First-principles data

At the PET-OMat-S (machine-learned potential) level, Au5NiSn6 [R-3] shows a bulk modulus B of 77 GPa.